Compound, Space group, Case, Method, Remark, Result
clean β-Si3N4(0001) slab, -, "B atom (in BF2; bonded to 2 F, and to N of the surface) of reacted BF3 (split into BF2 (on N and Si) and F (on Si)), coverage 0.67 per nm²", PBEsol ΔSCF on r2SCAN+rVV10 geometries, "its lab check passed, but had no case like this; the surface is metastable, as it has a lower form; other products may be lower; less sure, as electrons probably drifted into a level that the hole pulls down", "core-level B 1s binding energy (from the vacuum level of the adsorbate-free surface, calibrated to one measured line) 200.04 eV"
α-Al2O3, -, "Cl-Ge pair (Cl_{O}–Ge_{Al}), charge -1, spin 1/2, about C1 symmetry, nucleus: Al with 6 O at 1.87 to 2.06 Å, 2.82 Å from the atom with the most spin", PBEsol on HSE06 geometries, the isotropic part lacks core polarization, isotropic ²⁷Al hyperfine coupling a 70.3 MHz; axial ²⁷Al hyperfine coupling b (A∥ = a + 2b) 5.62 MHz
gaseous BMe(NEtMe), -, name: (ethylmethylamido)(methyl)boron, binary-encounter-Bethe (BEB) theory on G0W0 levels//ωB97X-D3(BJ), not checked against measurements, total electron-impact ionization cross section at 8 eV 0.136 Å²; total electron-impact ionization cross section at 10 eV 0.511 Å²; total electron-impact ionization cross section at 12 eV 1.04 Å²; total electron-impact ionization cross section at 15 eV 2.48 Å²; total electron-impact ionization cross section at 20 eV 6.19 Å²; total electron-impact ionization cross section at 30 eV 11.6 Å²
GaN(0001) with OH on 75% and H2O on 25% of the top-layer Ga atoms, -, "reaction O-H* + InMe3 → O-InMe2* + CH4 (first ligand exchange), 1.05 nm² cell", ωB97M-V//r2SCAN+rVV10, not checked against measurements; the polar slab has an unscreened field, "reaction energy (from the separated reactants to the separated products, at the best site found) -2.24 eV"
WN, Pm-3m, "Ar interstitial migration, at rest Ar takes a site of N and pushes that atom out, under 1 bar of Ar, as if the solution stayed dilute and no compound formed", r2SCAN+rVV10 + harmonic transition-state theory on rescaled r2SCAN geometries and vibrations, "not checked against measurements; the lowest interstitial has a host atom off its site, which may take a high barrier to reach; in the undisturbed crystal it would dissolve less, bind to vacancies much more strongly and perhaps move faster; the small cell strains the interstitial, raising its energy; one saddle of the network is mostly a move of host atoms, with an assumed prefactor; a lower path may have been missed; reaching this path from the most stable site may cost more", log10 of the permeability in atoms/(m s) (100 °C) -158.1; log10 of the permeability in atoms/(m s) (400 °C) -80.9; log10 of the permeability in atoms/(m s) (800 °C) -45.1
"indium gallium oxide (amorphous, 1 In per 2 Ga)", -, "O atom (bonded to 1 In and 2 Ga; 2.67 Å from the defect) at an O vacancy holding two H (charge +2; as one H on metal and a hydroxyl; the missing O was bonded to 3 Ga; nearest metals Ga at 1.8 Å, Ga at 2.3 Å, Ga at 2.7 Å, Ga at 3.0 Å and Ga at 3.0 Å)", r2SCAN, "not checked against measurements; a learned potential made the glass; without the cell's charged background, about 0.2 eV higher per unit of positive charge; with the core hole its sign may differ", initial-state O 1s binding-energy shift (relative to its element's mean in the defect-free film) -0.12 eV; initial-state O 1s binding-energy shift (relative to the same atom without the defect) 0.28 eV
amorphous SiOₓ with x = 1.75 (modelled as Si40O70), -, "reaction Si-Si + HCl → Si-Cl + H-Si of one molecule with one Si-Si bond, at one 2.3 Å bond picked for a low product, with the attacked Si bonded to 3 O and 1 Si, and the leaving Si to 3 O and 1 Si at angles of 110°, 110° and 111° to the bond", r2SCAN+rVV10, the glass is a bond-switching model, "computed gap of the cell at Γ (before the molecule comes) 4.66 eV; computed gap of the cell at Γ (with the molecule beside it, before it reacts) 4.66 eV; computed gap of the cell at Γ (in the product) 4.64 eV"
"initially bare cubic TaN(100), then modified (added F: 2.6 per nm²)", -, "recoil ejection of F from the surface, kick along the outward normal to the F atom, which has 1 F-Ta bond to the surface and is outermost, 0.77 nm² cell at 0 K", PBEsol on r2SCAN geometries, not checked against measurements, frozen-atom removal energy (to take neutral F far away with every atom frozen) 6.33 eV
interstitial Pt in amorphous Si2N2O, -, "charge +3, Fermi level at mid-gap, mean over cells' lowest sites", PBEsol on r2SCAN geometries, not checked against measurements; a learned potential made the glass; charge or spin leaves the guest in some cells; the guest binds to a flaw of the glass in some cells, solution energy (against bulk Pt) 7.96 eV; solution energy (against a free Pt atom) 1.55 eV
transition state of the gas-phase ligand exchange NiCp(NO) + AlCl3 → NiCl(NO) + AlCpCl2, -, "singlet path, step 1 of 2", ωB97X-D3(BJ), spin-contaminated, Ni-C distance (bond that the reaction breaks) 2.14 Å; Ni-C Mayer bond order (bond that the reaction breaks) 1.62; Al-Cl distance (bond that the reaction breaks) 2.12 Å; Al-Cl Mayer bond order (bond that the reaction breaks) 1.08; Ni-Cl distance (bond that the reaction forms) 3.01 Å; Ni-Cl Mayer bond order (bond that the reaction forms) 0.10
"indium gallium oxide (amorphous, 2 In per 1 Ga)", -, "O atom (bonded to 3 In and 1 Ga; 3.25 Å from the defect) at an O vacancy (charge 0; the missing O was bonded to 2 In and 1 Ga; nearest metals Ga at 1.5 Å, In at 1.9 Å, In at 2.4 Å, In at 3.2 Å and Ga at 3.3 Å)", r2SCAN, not checked against measurements; a learned potential made the glass; with the core hole its sign may differ, initial-state O 1s binding-energy shift (relative to its element's mean in the defect-free film) 0.20 eV; initial-state O 1s binding-energy shift (relative to the same atom without the defect) -0.14 eV
zinc-blende GaAs, F-43m, "Si on Ga's site next to a vacancy of Ga, in its lowest form at each charge", HSE06, the spin is unsure, change in formation energy at a hydrostatic volume change of -1.5% (charge 0) -121 meV; change in formation energy at a hydrostatic volume change of +1.5% (charge 0) 96 meV; change in formation energy at -2% biaxial strain in the (001) plane in the most favourable orientation (charge 0) -306 meV; change in formation energy at +2% biaxial strain in the (001) plane in the most favourable orientation (charge 0) 48 meV; change in formation energy at -1% strain under uniaxial stress along [110] in the most favourable orientation (charge 0) -73 meV; change in formation energy at +1% strain under uniaxial stress along [110] in the most favourable orientation (charge 0) -10 meV